First-principles data

compound  system  functional  remark  result
trifluoroacetylacetone (enol) adsorbed on Si(100)-(2×1), with one OH and one H on each dimer, and every OH on the same side of the row  intact molecule, surface coverage 0.85 nm^-2  r2SCAN+rVV10  at best metastable, as a reacted form is lower in r2SCAN+rVV10  E_def,surf 0.06 eV; ΔE_def of the adsorbate 0.03 eV; interaction energy between the distorted adsorbate and distorted surface -0.76 eV; dispersion component of the adsorption energy from the nonlocal correlation functional -0.30 eV
BF3 adsorbed on the amorphous SiO2 surface carrying 4.1 OH per square nanometre  intact molecule, surface coverage 0.69 nm^-2  r2SCAN+rVV10  one small patch, and a learned potential made the glass; the surface is metastable, as it has a lower form; at best metastable, as a reacted form is lower in r2SCAN+rVV10  E_def,surf 0.51 eV; ΔE_def of the adsorbate 1.20 eV; interaction energy between the distorted adsorbate and distorted surface -2.56 eV; dispersion component of the adsorption energy from the nonlocal correlation functional -0.15 eV; change in zero-point energy upon adsorption 0.03 eV; harmonic wavenumber of the highest-frequency adsorbate mode 1292 cm^-1
AsH3 on Si0.5Ge0.5(100)-(2×1):H, one H on every dimer atom  intact molecule, surface coverage 0.82 nm^-2  r2SCAN+rVV10  one random arrangement of the alloy  E_def,surf 0.00 eV; ΔE_def of the adsorbate 0.00 eV; interaction energy between the distorted adsorbate and distorted surface -0.20 eV; dispersion component of the adsorption energy from the nonlocal correlation functional -0.15 eV; change in zero-point energy upon adsorption 0.02 eV; harmonic wavenumber of the highest-frequency adsorbate mode 2190 cm^-1
atomic O adsorbed on fluorinated monoclinic HfO2(001), with 7.6 bridging F per nm²  surface coverage 0.95 /nm²  r2SCAN+rVV10  one of several forms of this termination; the surface is metastable, as it has a lower form  E_def,surf 1.59 eV; interaction energy between the distorted adsorbate and distorted surface -3.59 eV; dispersion component of the adsorption energy from the nonlocal correlation functional -0.13 eV; change in zero-point energy upon adsorption 0.09 eV; harmonic wavenumber of the highest-frequency adsorbate mode 910 cm^-1
SiMe3F adsorbed on fluorinated α-Al2O3(0001), with 15.3 bridging F per nm²  intact molecule, surface coverage 0.73 nm^-2  r2SCAN+rVV10  -  E_def,surf 0.01 eV; ΔE_def of the adsorbate 0.00 eV; interaction energy between the distorted adsorbate and distorted surface -0.34 eV; dispersion component of the adsorption energy from the nonlocal correlation functional -0.24 eV
MeSH adsorbed on Ru(0001), with a full layer of H in fcc hollows  intact molecule, surface coverage 0.99 nm^-2  r2SCAN+rVV10  -  E_def,surf 0.20 eV; ΔE_def of the adsorbate 0.01 eV; interaction energy between the distorted adsorbate and distorted surface -0.61 eV; dispersion component of the adsorption energy from the nonlocal correlation functional -0.31 eV; change in zero-point energy upon adsorption 0.05 eV; harmonic wavenumber of the highest-frequency adsorbate mode 3142 cm^-1
octafluorocyclobutane adsorbed on bare RuAl(110)  coverage 1.00 per nm², intact  r2SCAN+rVV10  -  E_def,surf 0.00 eV; ΔE_def of the adsorbate 0.00 eV; interaction energy between the distorted adsorbate and distorted surface -0.41 eV; dispersion component of the adsorption energy from the nonlocal correlation functional -0.31 eV
AlEt3 adsorbed on a free monolayer of MoS2  intact molecule, surface coverage 0.72 nm^-2  r2SCAN+rVV10  -  E_def,surf 0.01 eV; ΔE_def of the adsorbate 0.07 eV; interaction energy between the distorted adsorbate and distorted surface -0.83 eV; dispersion component of the adsorption energy from the nonlocal correlation functional -0.52 eV